Simulation summary

r2SCAN run on tetragonal HfMgSb2Ti2 in No. 107 finished: VRH shear modulus G = 36.90 GPa, Young's modulus (Voigt–Reuss–Hill average) = 97.60 GPa, stiffness matrix element C11 = 126.2 GPa, stiffness matrix element C12 = 68.59 GPa, stiffness matrix element C13 = 65.74 GPa, stiffness matrix element C33 = 182.4 GPa
HSE06 run on tetragonal F4O2TeTl2 in No. 87 finished: calculated bandgap = 4.34 eV
HSE06 run on orthorhombic As4LaY3 in No. 65 finished: DOS within ~0.2 eV of EF = 0.044 states/eV per atom
r2SCAN+rVV10 run on HfSnPtS6 in P-31m finished: mh* (harmonic average over directions) = 1.187 m_0, total-energy difference E − E(ordered P312) = -40.63 meV per atom
PBEsol run on hexagonal LiO2Ta in No. 194 finished: ΔHf = -2.48 eV per atom
HSE12s run on L12 Pd3Ti in No. 221, -2.4% strain applied along the [111] axis finished: DOS within ~0.2 eV of EF = 0.244 states/eV per atom, average Fermi velocity = 5.418 10⁵ m/s
HSE06 run on Mg3Pd4Hg2 in P-3m1 finished: DOS within ~0.2 eV of EF = 0.291 states/eV per atom
PBEsol run on orthorhombic CoFe3Mn2Pt2 in No. 25 finished: maximum site-projected spin moment = 3.327 μB